We ran GGA-PBEsol on Rb2CsNbS4 (I-42m) and found that its electron effective mass is 1.03 mₑ.
When monoclinic Mo2SSe2Te (Pm) is calculated with LDA (VWN) (remark: doubtful), the electron effective mass is 0.64 mₑ.